At the PET-OMat-S (machine-learned potential) level, Hf on the Ca site (Hf_Ca) in Sr-Ca compound Sr5Ca2 in C2/m, No. 12 (substitution level 1/8) shows a substitution energy E_sub of 2.50 eV.
According to HSE, Si substituting for Sb in NaBeSb in P63/mmc (1 in 8) (remark: doubtful: it includes the strain energy of another functional's geometry) has a substitution energy E_sub of 2.06 eV.
At the GGA-PBEsol level, Co on the Si site (Co_Si) in beta-tungsten disilicide (substitution level 1/18) shows a substitution energy E_sub of 0.23 eV.
At the r²SCAN+D3(BJ) level, Pd on the Mg site (Pd_Mg) in chalcopyrite magnesium silicon arsenide in I-42d, No. 122 (substitution level 1/16) shows a substitution energy E_sub of 1.79 eV.
At the GGA-PBEsol level, Ti on the Cr site (Ti_Cr) in Zr2Cr3Si (zirconium chromium silicide) in P6_3/mmc, No. 194 (substitution level 1/18) shows a substitution energy E_sub of 0.37 eV.
At the PET-MAD-S 1.6 (machine-learned potential) level, Sb on the Sn site (Sb_Sn) in BaGaSnH (barium gallium tin hydride) in P3m1, No. 156 (substitution level 1/9) shows a substitution energy E_sub of -0.45 eV.
According to GGA-PBEsol, Br on the Se site (Br_Se) (site 1 of 4) in Zn3In2Se6 (zinc indium selenide) in R3, No. 146 (substitution level 1/18) has a substitution energy E_sub of 0.73 eV.
At the optPBE-vdW level, Cd on the Rh site (Cd_Rh) in B2 RhIn (substitution level 1/16) (remark: doubtful: it includes the strain energy of another functional's geometry) shows a substitution energy E_sub of 1.89 eV.
At the PET-OMat-S (machine-learned potential) level, Mg substituting for Mo in β-MoB2 in R-3m (1 in 8) shows a substitution energy E_sub of 1.92 eV.
According to r²SCAN, Re on the Hf site (Re_Hf) in hexagonal hafnium diboride (substitution level 1/8) has a substitution energy E_sub of 3.93 eV.
According to HSE, Sn on the Nb site (Sn_Nb) (site 2 of 2) in Ta2Nb3VN6 (tantalum niobium vanadium nitride) in P-6m2, No. 187 (substitution level 1/12) has a substitution energy E_sub of 6.19 eV.
According to HSE, Pb on the Mg site (Pb_Mg) in antifluorite magnesium silicide (substitution level 1/16) (remark: doubtful: it includes the strain energy of another functional's geometry) has a substitution energy E_sub of 1.60 eV.
According to r²SCAN, Sn on the Ge site (Sn_Ge) in MgAg2GeS4 in I-4, No. 82 (substitution level 1/5) has a substitution energy E_sub of -0.09 eV.
According to r²SCAN, Ir on the W site (Ir_W) in triclinic copper tungstate (substitution level 1/4) (remark: not the ground state) has a substitution energy E_sub of 7.12 eV.
According to GGA-PBEsol, vanadium on the Ta site in Ta2GaC MAX phase (substitution level 1/16) has a substitution energy E_sub of 0.12 eV.
According to GGA-PBEsol, Br on the S site (Br_S) (site 2 of 3) in vanadium(III) sulfide (V2S3) in P-1, No. 2 (substitution level 1/18) has a substitution energy E_sub of 0.51 eV.